Relaxed structures from a DFT study of TaSi2 (P6222); C40 structure, in tension along [0001]

They can include metastable forms, forms that only their symmetry keeps from distorting, and reference structures, such as a clean host or a free molecule. Many lattices were held, and may come from another functional.

The crystal (TaSi2), relaxed in r2SCAN with its tensile strain held at 1% and its other strains free:
{"group": "P6_222", "cell": {"a": 4.767, "c": 6.621}, "sites": [["Si", "6j", 0.1586, 0.3172, 0.5], ["Ta", "3d", 0, 0.5, "1/6"]]}

The crystal (TaSi2), relaxed in r2SCAN with its tensile strain held at 2.5% and its other strains free:
{"group": "P6_222", "cell": {"a": 4.752, "c": 6.719}, "sites": [["Si", "6j", 0.1592, 0.3184, 0.5], ["Ta", "3d", 0, 0.5, "1/6"]]}

The crystal (TaSi2), relaxed in r2SCAN with its tensile strain held at 5% and its other strains free:
{"group": "P6_222", "cell": {"a": 4.728, "c": 6.883}, "sites": [["Si", "6j", 0.1602, 0.3203, 0.5], ["Ta", "3d", 0, 0.5, "1/6"]]}

The crystal (TaSi2), relaxed in r2SCAN with its tensile strain held at 7.5% and its other strains free:
{"group": "P6_222", "cell": {"a": 4.704, "c": 7.047}, "sites": [["Si", "6j", 0.1609, 0.3218, 0.5], ["Ta", "3d", 0, 0.5, "1/6"]]}

The crystal (TaSi2), relaxed in r2SCAN with its tensile strain held at 10% and its other strains free:
{"group": "P6_222", "cell": {"a": 4.688, "c": 7.211}, "sites": [["Si", "6j", 0.1615, 0.323, 0.5], ["Ta", "3d", 0, 0.5, "1/6"]]}

The crystal (TaSi2), relaxed in r2SCAN with its tensile strain held at 12.5% and its other strains free:
{"group": "P6_222", "cell": {"a": 4.674, "c": 7.375}, "sites": [["Si", "6j", 0.162, 0.3239, 0.5], ["Ta", "3d", 0, 0.5, "1/6"]]}

The crystal (TaSi2), relaxed in r2SCAN with its tensile strain held at 15% and its other strains free:
{"group": "P6_222", "cell": {"a": 4.664, "c": 7.538}, "sites": [["Si", "6j", 0.1623, 0.3246, 0.5], ["Ta", "3d", 0, 0.5, "1/6"]]}

The crystal (TaSi2), relaxed in r2SCAN with its tensile strain held at 17.5% and its other strains free:
{"group": "P6_222", "cell": {"a": 4.652, "c": 7.702}, "sites": [["Si", "6j", 0.1629, 0.3257, 0.5], ["Ta", "3d", 0, 0.5, "1/6"]]}

The crystal (TaSi2), relaxed in r2SCAN with its tensile strain held at 22.5% and its other strains free:
{"group": "P6_222", "cell": {"a": 4.622, "c": 8.03}, "sites": [["Si", "6j", 0.1643, 0.3287, 0.5], ["Ta", "3d", 0, 0.5, "1/6"]]}

The crystal (TaSi2), relaxed in r2SCAN with its tensile strain held at 25% and its other strains free:
{"group": "P6_222", "cell": {"a": 4.61, "c": 8.194}, "sites": [["Si", "6j", 0.1647, 0.3294, 0.5], ["Ta", "3d", 0, 0.5, "1/6"]]}

The crystal (TaSi2), relaxed in r2SCAN with its tensile strain held at 20% and its other strains free:
{"group": "P6_222", "cell": {"a": 4.637, "c": 7.866}, "sites": [["Si", "6j", 0.1636, 0.3272, 0.5], ["Ta", "3d", 0, 0.5, "1/6"]]}

The crystal (TaSi2), relaxed in PBEsol with its tensile strain held at 1% and its other strains free:
{"group": "P6_222", "cell": {"a": 4.752, "c": 6.625}, "sites": [["Si", "6j", 0.1596, 0.3192, 0.5], ["Ta", "3d", 0, 0.5, "1/6"]]}

The crystal (TaSi2), relaxed in PBEsol with its tensile strain held at 2.5% and its other strains free:
{"group": "P6_222", "cell": {"a": 4.737, "c": 6.723}, "sites": [["Si", "6j", 0.1601, 0.3203, 0.5], ["Ta", "3d", 0, 0.5, "1/6"]]}

The crystal (TaSi2), relaxed in PBEsol with its tensile strain held at 5% and its other strains free:
{"group": "P6_222", "cell": {"a": 4.713, "c": 6.887}, "sites": [["Si", "6j", 0.161, 0.322, 0.5], ["Ta", "3d", 0, 0.5, "1/6"]]}

The crystal (TaSi2), relaxed in PBEsol with its tensile strain held at 7.5% and its other strains free:
{"group": "P6_222", "cell": {"a": 4.69, "c": 7.051}, "sites": [["Si", "6j", 0.1615, 0.323, 0.5], ["Ta", "3d", 0, 0.5, "1/6"]]}

The crystal (TaSi2), relaxed in PBEsol with its tensile strain held at 10% and its other strains free:
{"group": "P6_222", "cell": {"a": 4.676, "c": 7.215}, "sites": [["Si", "6j", 0.162, 0.324, 0.5], ["Ta", "3d", 0, 0.5, "1/6"]]}

The crystal (TaSi2), relaxed in PBEsol with its tensile strain held at 12.5% and its other strains free:
{"group": "P6_222", "cell": {"a": 4.662, "c": 7.379}, "sites": [["Si", "6j", 0.1624, 0.3249, 0.5], ["Ta", "3d", 0, 0.5, "1/6"]]}

The crystal (TaSi2), relaxed in PBEsol with its tensile strain held at 15% and its other strains free:
{"group": "P6_222", "cell": {"a": 4.652, "c": 7.543}, "sites": [["Si", "6j", 0.1627, 0.3255, 0.5], ["Ta", "3d", 0, 0.5, "1/6"]]}

The crystal (TaSi2), relaxed in PBEsol with its tensile strain held at 17.5% and its other strains free:
{"group": "P6_222", "cell": {"a": 4.64, "c": 7.707}, "sites": [["Si", "6j", 0.1633, 0.3266, 0.5], ["Ta", "3d", 0, 0.5, "1/6"]]}

The crystal (TaSi2), relaxed in PBEsol with its tensile strain held at 22.5% and its other strains free:
{"group": "P6_222", "cell": {"a": 4.61, "c": 8.035}, "sites": [["Si", "6j", 0.1647, 0.3293, 0.5], ["Ta", "3d", 0, 0.5, "1/6"]]}

The crystal (TaSi2), relaxed in PBEsol with its tensile strain held at 25% and its other strains free:
{"group": "P6_222", "cell": {"a": 4.592, "c": 8.199}, "sites": [["Si", "6j", 0.1649, 0.3298, 0.5], ["Ta", "3d", 0, 0.5, "1/6"]]}

The crystal (TaSi2), relaxed in PBEsol with its tensile strain held at 20% and its other strains free:
{"group": "P6_222", "cell": {"a": 4.624, "c": 7.871}, "sites": [["Si", "6j", 0.164, 0.328, 0.5], ["Ta", "3d", 0, 0.5, "1/6"]]}

The crystal (TaSi2), relaxed in RPBE with its tensile strain held at 1% and its other strains free:
{"group": "P6_222", "cell": {"a": 4.816, "c": 6.689}, "sites": [["Si", "6j", 0.1591, 0.3181, 0.5], ["Ta", "3d", 0, 0.5, "1/6"]]}

The crystal (TaSi2), relaxed in RPBE with its tensile strain held at 2.5% and its other strains free:
{"group": "P6_222", "cell": {"a": 4.8, "c": 6.788}, "sites": [["Si", "6j", 0.1596, 0.3192, 0.5], ["Ta", "3d", 0, 0.5, "1/6"]]}

The crystal (TaSi2), relaxed in RPBE with its tensile strain held at 5% and its other strains free:
{"group": "P6_222", "cell": {"a": 4.776, "c": 6.954}, "sites": [["Si", "6j", 0.1605, 0.321, 0.5], ["Ta", "3d", 0, 0.5, "1/6"]]}

The crystal (TaSi2), relaxed in RPBE with its tensile strain held at 7.5% and its other strains free:
{"group": "P6_222", "cell": {"a": 4.751, "c": 7.12}, "sites": [["Si", "6j", 0.1612, 0.3223, 0.5], ["Ta", "3d", 0, 0.5, "1/6"]]}

The crystal (TaSi2), relaxed in RPBE with its tensile strain held at 10% and its other strains free:
{"group": "P6_222", "cell": {"a": 4.734, "c": 7.285}, "sites": [["Si", "6j", 0.1616, 0.3232, 0.5], ["Ta", "3d", 0, 0.5, "1/6"]]}

The crystal (TaSi2), relaxed in RPBE with its tensile strain held at 12.5% and its other strains free:
{"group": "P6_222", "cell": {"a": 4.721, "c": 7.451}, "sites": [["Si", "6j", 0.1621, 0.3242, 0.5], ["Ta", "3d", 0, 0.5, "1/6"]]}

The crystal (TaSi2), relaxed in RPBE with its tensile strain held at 15% and its other strains free:
{"group": "P6_222", "cell": {"a": 4.711, "c": 7.616}, "sites": [["Si", "6j", 0.1625, 0.3249, 0.5], ["Ta", "3d", 0, 0.5, "1/6"]]}

The crystal (TaSi2), relaxed in RPBE with its tensile strain held at 17.5% and its other strains free:
{"group": "P6_222", "cell": {"a": 4.698, "c": 7.782}, "sites": [["Si", "6j", 0.163, 0.326, 0.5], ["Ta", "3d", 0, 0.5, "1/6"]]}

The crystal (TaSi2), relaxed in RPBE with its tensile strain held at 22.5% and its other strains free:
{"group": "P6_222", "cell": {"a": 4.667, "c": 8.113}, "sites": [["Si", "6j", 0.1645, 0.329, 0.5], ["Ta", "3d", 0, 0.5, "1/6"]]}

The crystal (TaSi2), relaxed in RPBE with its tensile strain held at 25% and its other strains free:
{"group": "P6_222", "cell": {"a": 4.655, "c": 8.279}, "sites": [["Si", "6j", 0.1649, 0.3297, 0.5], ["Ta", "3d", 0, 0.5, "1/6"]]}

The crystal (TaSi2), relaxed in RPBE with its tensile strain held at 20% and its other strains free:
{"group": "P6_222", "cell": {"a": 4.682, "c": 7.948}, "sites": [["Si", "6j", 0.1638, 0.3276, 0.5], ["Ta", "3d", 0, 0.5, "1/6"]]}
